Calculations on Ba3MgSn3 in C2/m with HSE yield a computed E_g^SOC of 0.00 eV.